Simulation summary

## aluminum phosphide/In0.5625Ga0.4375P interface on a (001) GaAs substrate
HSE06 with spin–orbit coupling results
conduction band lineup (second layer measured from the first layer): 0.402 eV
valence band lineup (first layer measured from the second layer): -0.454 eV
calculated bandgap of the first layer: 1.89 eV
calculated bandgap of the second layer: 1.84 eV

## P-3m1 TiTe2(0001) on Pm-3m HfIr3(111)
r2SCAN+rVV10 results
separation work: 1.68 J m⁻²
minimum distance across the interface d_min: 2.63 angstrom
Φ(film) − Φ(substrate): -0.0703 eV

## Cd0.3125Mg0.6875Te/Cd0.3125Mg0.6875S0.1875Te0.8125 interface on a (001) Cd0.3125Mg0.6875S0.1875Te0.8125 substrate
HSE06 with spin–orbit coupling results
conduction band lineup (second layer measured from the first layer): -0.246 eV
valence band lineup (first layer measured from the second layer): 0.114 eV
calculated bandgap of the first layer: 2.36 eV
calculated bandgap of the second layer: 2.22 eV

## Pm-3m YMg(100) on P-62m CaP(10-10)
r2SCAN+rVV10 results
remark: this method failed a lab check: work of separation
separation work: 1.63 J m⁻²